Computed values

Pt3NiSr2Sb4 (P-4m2)
functional: r²SCAN
average Bader volume of Sr: 19.1 Å³
average Bader volume of Ni: 16.8 Å³
average Bader volume of Pt: 26.0 Å³
average Bader volume of Sb: 23.9 Å³

TiEu2F8 (C2/m)
functional: r²SCAN
average Bader volume of Eu: 16.3 Å³
average Bader volume of Ti: 7.7 Å³
average Bader volume of F: 15.1 Å³

Al12GaZn3 (P4/mmm)
functional: r²SCAN
average Bader volume of Zn: 17.3 Å³
average Bader volume of Ga: 20.0 Å³
average Bader volume of Al: 15.0 Å³

NiNb3 (Cmmm)
functional: r²SCAN
average Bader volume of Nb: 16.7 Å³
average Bader volume of Ni: 14.2 Å³

InBa5I4 (I4/m)
functional: r2SCAN+rVV10
average Bader volume of Ba: 32.5 Å³
average Bader volume of In: 65.0 Å³
average Bader volume of I: 52.6 Å³

Cr2Ti4Ge3C3 (C2/c)
functional: r²SCAN
average Bader volume of Ti: 9.1 Å³
average Bader volume of Cr: 9.8 Å³
average Bader volume of Ge: 20.0 Å³
average Bader volume of C: 12.0 Å³

Sc2CuZn3 (Pmm2)
functional: r²SCAN
average Bader volume of Sc: 11.6 Å³
average Bader volume of Cu: 18.7 Å³
average Bader volume of Zn: 19.3 Å³

ordered W0.75Mo0.25 (Cmmm)
functional: r²SCAN
average Bader volume of W: 16.1 Å³
average Bader volume of Mo: 15.1 Å³

AgCuPtPd (R3m)
functional: r²SCAN
average Bader volume of Pd: 15.8 Å³
average Bader volume of Pt: 17.0 Å³
average Bader volume of Cu: 11.3 Å³
average Bader volume of Ag: 15.0 Å³

Ni4Mo4O19 (P1)
functional: r2SCAN+U
average Bader volume of Ni: 8.5 Å³
average Bader volume of Mo: 11.0 Å³
average Bader volume of O: 15.7 Å³

BaBiO5As (C2/m)
functional: r²SCAN
average Bader volume of Ba: 23.0 Å³
average Bader volume of Bi: 20.2 Å³
average Bader volume of As: 7.8 Å³
average Bader volume of O: 15.2 Å³

Ga2ZnRh4Cr (P4/mmm)
functional: r²SCAN
average Bader volume of Cr: 9.6 Å³
average Bader volume of Rh: 16.4 Å³
average Bader volume of Zn: 10.3 Å³
average Bader volume of Ga: 11.1 Å³

Ir6MgP4 (P-6m2)
functional: r²SCAN
average Bader volume of Mg: 5.7 Å³
average Bader volume of Ir: 16.5 Å³
average Bader volume of P: 12.6 Å³

RhLuSr3O6 (R-3c)
functional: r²SCAN
average Bader volume of Sr: 16.1 Å³
average Bader volume of Lu: 12.5 Å³
average Bader volume of Rh: 11.5 Å³
average Bader volume of O: 13.6 Å³

Tl2AuInBr6 (P1)
functional: r2SCAN+rVV10
average Bader volume of Tl: 31.6 Å³
average Bader volume of Au: 25.5 Å³
average Bader volume of In: 15.4 Å³
average Bader volume of Br: 34.2 Å³

RhNbGe (F-43m)
functional: r²SCAN
average Bader volume of Nb: 14.5 Å³
average Bader volume of Rh: 19.6 Å³
average Bader volume of Ge: 18.2 Å³